| Crystal | Symmetry | Functional | Estimated ΔE$_{Stokes}$(Ce³⁺) [eV] | Estimated FWHM of each of the two Ce³⁺ emission bands at 300 K [meV] |
|---|---|---|---|---|
| Al$_{3}$BaLiN$_{4}$ | I4/m | an estimate of Ce³⁺'s light (r2SCAN+U ΔSCF and a learned potential's force constants) | 0.10 | 132 |